Calculated properties

compound  symmetry  system  theory  remark  result
monoclinic MgPdTe4  P21/c  -0.5% biaxial strain in the (010) plane  DFT (PBEsol)  -  unit cell dimension a 6.684 Å; b 6.858 Å; c 6.865 Å; volumetric mass density 6.766 g/cm^3; ⟨dNN⟩ 2.730 Å; minimum first-shell distance around Te 2.662 Å
InGaSb2  P3m1  -  DFT (PBEsol)  without LO-TO splitting  highest-frequency Γ mode without LO–TO splitting 203 cm-1
rhombohedral V2CO  R-3m  +2% biaxial strain in the (0001) plane  DFT (PBEsol)  -  atomic volume 9.3 Å^3/atom
trigonal ordered Cd0.5Zn0.5Se0.5Te0.5  P3m1  -  DFT (PBEsol)  -  calculated lowest direct bandgap 0.508 eV
tetragonal KPbAs  P42/mmc  -  SevenNet-0 (machine-learned potential)  -  minimum optical phonon frequency ω_min at the Γ point (imaginary modes negative) -109.2 cm-1
rhombohedral ZrSi5C4Ge2  R3  -  HSE06@PBE  -  calculated band-gap energy 1.04 eV
rhombohedral chromium sesquiselenide  R-3  +2.25% uniaxial strain along [0001]  SevenNet-0 (machine-learned potential)  -  strain energy per atom 1.829 meV per atom; uniaxial normal stress (compression negative) 1.288 GPa
monoclinic SiCO4  C2  at 2.5 GPa  DFT (PBE)  -  atomic volume 12.2 Å^3/atom